DFT results

| crystal | symmetry | system | theory | remark | result |
|---|---|---|---|---|---|
| 2H-MoS2 | P63/mmc | As on Mo's site | r2SCAN+rVV10 with HSE06 band edges | such peaks were too low in GaN; this method missed its lab check on levels | emission peak if radiative (electron capture at charge 0) 1.04 eV |
| adlayer of Me-amd on Ni/Si-terminated NiSi(111) | - | 1.54 nm² cell, Me-amd: N,N'-dimethylacetamidinate | rev-vdW-DF2 | - | work function (2.6 per nm²) 3.44 eV; mean Bader charge per adsorbate (2.6 per nm²) -2.00 e; work function (3.2 per nm²) 1.81 eV; mean Bader charge per adsorbate (3.2 per nm²) -0.91 e; work function (3.9 per nm²) 1.71 eV; mean Bader charge per adsorbate (3.9 per nm²) -0.90 e |
| ferroelectric LiNbO3 | R3c | W on Li's site | DD-RSH-CAM | - | distance from the W atom to its nearest neighbour, O (charge -1) 2.09 Å; displacement of the W atom from the lattice site (charge -1) 0.42 Å |
| fragmentation of adsorbed CHCC into CH and C2 adspecies on Si-terminated CoSi₂(111) | - | - | r2SCAN+rVV10//rev-vdW-DF2 | not checked against measurements | reaction energy (each species adsorbed separately) 0.87 eV |
| clean W(110) surface | - | Mo(CO)6 adsorbed on a full inhibitor layer of (dimethylamino)trimethylsilane (bound by SiMe3(NMe2) → SiC5H14N* + ½ H2; 2.0 per nm²), 1.48 nm² surface unit cell, gas-phase pressure of 10 Pa | transition-state theory on rev-vdW-DF2//r2SCAN+rVV10 | not checked against measurements; it binds more strongly between the inhibitors; with estimated vibrations | log10 of the equilibrium fractional coverage by the intact molecule, ignoring reactions (250 °C) -9.8 |
| gaseous SnHMe2 | - | name: hydridodimethyltin | binary-encounter-Bethe (BEB) theory on Hartree-Fock orbitals with an ωB97M-V threshold | not checked against measurements | electron-impact ionization rate coefficient (Maxwellian electrons, kT = 2 eV) 6.7e-16 m³/s; electron-impact ionization rate coefficient (Maxwellian electrons, kT = 3 eV) 3.8e-15 m³/s; electron-impact ionization rate coefficient (Maxwellian electrons, kT = 5 eV) 2e-14 m³/s; electron-impact ionization rate coefficient (Maxwellian electrons, kT = 10 eV) 8.8e-14 m³/s |
| zinc-blende SiGe | F-43m | interstitial Mn, an ordered alloy, in its lowest form at each charge | DFT-HSE06 | the spin is unsure; not checked against measurements | transition level above valence band (+1/0) 0.99 eV; pressure coefficient of the transition level's height above the valence band (+1/0) -23 meV/GPa; pressure coefficient of the transition level's depth below the conduction band (+1/0) 5 meV/GPa |
| indium aluminum arsenide (In₃AlAs₄) | P-43m, #215 | iron substituting for indium (FeIn), alloy with an ordered atomic arrangement | DD-RSH-CAM | this method missed its lab check on levels | emission width at 300 K (electron capture at charge 0) 0.22 eV |